compound, symmetry, theory, 400–700 nm absorption cross section per volume of a sphere in water in the small-particle limit [μm²/μm³], 700–1350 nm absorption cross section per volume of a sphere in water in the small-particle limit [μm²/μm³]
Al7PdCa2, P-4m2, DFT (r2SCAN), 12, 4.9